{"compound": "aqueous conversion of [VO(OH)3(H2O)]⁻ (distorted trigonal bipyramidal, doublet) to [VO(OH)3]⁻ (tetrahedral, doublet)", "system": "atom balance closed with H2O(liq)", "method": "ωB97M-V/SMD//B3LYP-D4 with no outer waters", "remark": "not checked against measurements", "standard Gibbs energy change at 25 °C [kJ/mol]": 9.8}
{"compound": "Y-doped tetragonal (P42/nmc) Hf0.5Zr0.5O2 with Y on 6.25% of cation sites and compensating vacancies on 1.56% of O sites", "system": "on a (001) polar-phase template at +3% epitaxial strain, in its own energetically favored orientation, one Hf15Zr15Y2O63 quasirandom configuration", "method": "r2SCAN+rVV10", "remark": "this method missed its lab check; the tetragonal cell is distorted, and is tetragonal only on average", "total energy relative to the ferroelectric orthorhombic (Pca2_1) film [meV per formula unit]": 0.7}
{"compound": "AlN (aluminum nitride)", "space_group": "P63mc", "system": "B4 structure, fully relaxed (pure) shear in the (10-11)[-12-10] system", "method": "RPBE", "remark": "not checked against measurements", "shear strain (engineering) at peak stress [%]": 24.5}
{"compound": "Al7ScN8", "space_group": "Cm", "system": "Mo incorporated on the Sc sublattice, ordered alloy", "method": "DD-RSH-CAM", "ZPL energy for electron capture by the +2 charge state [eV]": 3.74, "Franck–Condon relaxation energy on electron trapping by the +2 charge state [eV]": 0.79, "mean phonon energy ħω for electron capture at q = +2 [meV]": 98, "HR factor S, lower limit (e⁻ capture, charge state +2)": 8.1, "classical ΔE_b for nonradiative electron capture at charge +2 [eV]": 2.73, "peak photon energy emitted if electron capture by the +2 charge state is radiative [eV]": 2.94}
{"compound": "gaseous BF3(NH3)", "system": "name: amminetrifluoroboron", "method": "binary-encounter-Bethe (BEB) theory on Hartree-Fock orbitals with an ωB97M-V threshold", "remark": "not checked against measurements; its ionization threshold is unsure", "peak electron-impact total ionization cross section (TICS) [Å²]": 6.95, "electron impact energy at maximum σ_ion [eV]": 112}
{"compound": "PH3 adsorbate on the (110) face of fluorinated rutile SnO2, 4.7 terminal F/nm² and 4.7 bridging F/nm²", "system": "molecular adsorption, coverage 0.78 nm⁻²", "method": "ωB97M-V//r2SCAN+rVV10", "remark": "not checked against measurements; depends on the slab's thickness; at best metastable, as a reacted form is lower in r2SCAN+rVV10", "adsorption energy, negative when adsorption is favourable [eV]": -0.30}
{"compound": "Al(CH3)2(ads) → Al(CH3)(ads) + CH3(ads) on Al3Ti(110) with Al termination", "method": "optB88-vdW//rev-vdW-DF2", "remark": "this method puts whole depositions too far uphill", "Δ_rE for separately adsorbed species [eV]": 0.07}
{"compound": "single Y atom on defective monolayer h-BN (free-standing, single N vacancy)", "system": "at the site where it settles coming from above", "method": "r2SCAN+rVV10", "remark": "this method missed its lab check", "Δz from the sheet mid-plane (positive upward) [Å]": 2.15}
{"compound": "He + Bi system (two neutral atoms in free space)", "system": "lowest-lying state found, unrestricted orbitals", "method": "scalar-relativistic r2SCAN", "difference between the numbers of majority- and minority-spin electrons at 0.1 Å": 1, "difference between the numbers of majority- and minority-spin electrons at 0.125 Å": 1, "difference between the numbers of majority- and minority-spin electrons at 0.15 Å": 1, "difference between the numbers of majority- and minority-spin electrons at 0.2 Å": 1, "difference between the numbers of majority- and minority-spin electrons at 0.25 Å": 1, "difference between the numbers of majority- and minority-spin electrons at 0.3 Å": 1}
{"compound": "decomposition of surface-bound MoCl2 to surface-bound MoCl and chlorine adatom on Mo(111)", "method": "harmonic transition-state theory on optB88-vdW//rev-vdW-DF2", "remark": "the same calculation in rev-vdW-DF2 missed its lab check on barriers", "log₁₀ of the forward rate constant k_f (s⁻¹) at 200 °C": 10.2, "log₁₀ of the forward rate constant k_f (s⁻¹) at 300 °C": 10.6, "log₁₀ of the forward rate constant k_f (s⁻¹) at 400 °C": 10.9, "log10(k_rev/s⁻¹) at 300 °C, per site at unit coverages": 9.8}
{"compound": "Al3Ru2", "space_group": "I4/mmm", "system": "Co incorporated on the Ru sublattice", "method": "r2SCAN meta-GGA", "remark": "not checked against measurements", "ΔE_f relative to the most stable Co site (Ru-rich limit set by E_f = 0 for a native defect) [eV]": 1.16, "ΔE_f relative to the most stable Co site (Al-rich limit set by E_f = 0 for a native defect) [eV]": 0.00, "E_f − E_f,min for Co sites at mid-range chemical potentials [eV]": 0.00}
{"compound": "pristine Cu(111)", "system": "reaction Hf(NMe2)4 → C8H23HfN4* + H* (by C-H scission; Hf(NMe2)4 = tetrakis(dimethylamido)hafnium) at a full inhibitor layer of 1,3-dimethylimidazol-2-ylidene (bound by IMe → C5H7N2* + ½ H2; 3.4 per nm²), lateral cell area 1.48 nm², under 10 Pa of gas", "method": "transition-state theory on optB88-vdW//r2SCAN+rVV10", "remark": "not checked against measurements; a product has no bond to the surface, and might desorb; assumes that the H is carried off; its electronic state is in doubt; the inhibitors move aside, over an unknown barrier; with estimated vibrations", "log₁₀ of the net reaction rate per surface site (s⁻¹) at 150 °C, side reactions ignored": -18.9, "log₁₀ of the net reaction rate per surface site (s⁻¹) at 250 °C, side reactions ignored": -16.3, "log₁₀ of the net reaction rate per surface site (s⁻¹) at 350 °C, side reactions ignored": -14.6}
{"compound": "SnCl(NH2)⁺ → Sn(NH2)⁺ + Cl (gas phase)", "method": "ωB97M-V//ωB97X-D3(BJ)", "remark": "not checked against measurements", "D(0 K) [eV]": 1.65}
{"compound": "gaseous HfF2", "system": "name: hafnium difluoride", "method": "ωB97X-D3(BJ)", "stockholder (Hirshfeld) charge on Hf [e]": 0.54, "net charge on each F atom from Hirshfeld population analysis [e]": -0.27}
{"compound": "GaAs (gallium arsenide)", "system": "O in an interstitial position, charge state -2", "method": "r2SCAN meta-GGA", "O–Ga distance to the 4 nearest Ga neighbors [Å]": 2.06, "O–Ga bond-stretching force constant (4 nearest Ga neighbours) [eV/Å²]": 2.1, "O–As distance to the 6 nearest As neighbors [Å]": 2.98, "O–As bond-stretching force constant (6 nearest As neighbours) [eV/Å²]": 2.4}
{"compound": "aqueous conversion of [Cd(CH2N5)(H2O)5]⁺ (distorted octahedral, singlet, ligand bound by 1 ring N) to [Cd(CH2N5)(H2O)4]⁺ (square pyramidal, singlet, ligand bound by 1 ring N)", "system": "balanced by liquid water; ligand, in any protonation state: 5-aminotetrazolate", "method": "ωB97M-V/SMD//B3LYP-D4 with no outer waters", "remark": "not checked against measurements", "standard Gibbs energy change at 25 °C [kJ/mol]": 7.1}
{"compound": "amorphous phase of In-Ga-Zn-O with 1:1:4 cation stoichiometry", "system": "Zn atom (bonded to 5 O at 1.95 to 2.22 Å), quenched, defect-free, sample ID 2", "method": "r2SCAN with semicore states", "remark": "such values missed their lab check; a learned potential made the glass", "C_Q (e²qQ/h) of ⁶⁷Zn [MHz]": -11.3}
{"compound": "gas-phase reaction HfCpCl3 + SiH3OSiOSiH3 → Hf(SiCl(OSiH3)2)CpCl2", "system": "second reactant: a molecular model of a twofold Si, which is a silylene; surface modeled: silica", "method": "ωB97M-V//ωB97X-D3(BJ)", "remark": "not checked against measurements; another of the model's groups binds in the highest saddle, which may lie too low", "H(TS) − ΣH(isolated starting reactants) at 298 K for step 2 of 2 on the singlet path [kJ/mol]": -48.1}
{"compound": "amorphous SiO2 surface with an OH density of 4.1 nm⁻²", "system": "reaction O-H* + Ir(acac)3 → O-Ir(acac)2* + Hacac (Ir(acac)3 = tris(acetylacetonato)iridium) at a full inhibitor layer of (dimethylamino)trimethylsilane (bound by SiMe3(NMe2) + H* → SiC3H9* + C2H7N; 2.8 per nm²), lateral cell area 1.45 nm², under 10 Pa of gas", "method": "transition-state theory on r2SCAN+rVV10", "remark": "not checked against measurements; from a constrained structure, not a true saddle; one patch of a glass that a learned potential made; the slab has a lower form; with estimated vibrations", "log10 of the reaction probability at 250 °C": -46.0}
{"compound": "F + Ne system (two neutral atoms in free space)", "system": "lowest state found, impact parameter b = 0, vs. E_cm", "method": "scalar-relativistic Hartree-Fock", "remark": "not checked against measurements", "classical turning point at 1 eV [Å]": 1.735, "classical turning point at 3 eV [Å]": 1.488, "classical turning point at 10 eV [Å]": 1.215, "classical turning point at 30 eV [Å]": 0.904, "classical turning point at 100 eV [Å]": 0.646, "classical turning point at 300 eV [Å]": 0.4664}
{"compound": "an isolated pair of neutral Co and Pt atoms", "system": "lowest electronic state found, spin-unrestricted", "method": "scalar-relativistic r2SCAN", "difference between the numbers of majority- and minority-spin electrons at 0.35 Å": 1, "difference between the numbers of majority- and minority-spin electrons at 0.4 Å": 1, "difference between the numbers of majority- and minority-spin electrons at 0.45 Å": 1, "difference between the numbers of majority- and minority-spin electrons at 0.5 Å": 1, "difference between the numbers of majority- and minority-spin electrons at 0.7 Å": 3, "difference between the numbers of majority- and minority-spin electrons at 0.8 Å": 3}
{"compound": "the gas-phase reaction SbH2(NiPr2) → SbH3 + iPrN=CMe2", "method": "transition-state theory on ωB97M-V//PBE0-D3(BJ)", "remark": "not checked against measurements", "log10[k∞(200 °C)/s⁻¹]": -15.7, "log10[k∞(300 °C)/s⁻¹]": -10.6, "log10[k∞(400 °C)/s⁻¹]": -7.0}
{"compound": "reaction cyclo[C(CH2CH3)(Si)CHCHCHCH]* → (EtCp)* + Si* on Si-terminated CoSi2(111)", "method": "RPBE//rev-vdW-DF2", "remark": "not checked against measurements", "Δ_rE for separately adsorbed species [eV]": 0.47}
{"compound": "4H-SiC", "space_group": "P63mc", "system": "Ta on Si's site, in its lowest form at each charge", "method": "DD-r2SCAN", "remark": "not checked against measurements", "(0/+) level relative to the valence band maximum [eV]": 2.65, "d(E_T − E_V)/dp, +1/0 level [meV/GPa]": 8, "pressure coefficient of the (+1/0) transition level relative to the conduction band, as depth below the CBM [meV/GPa]": -5}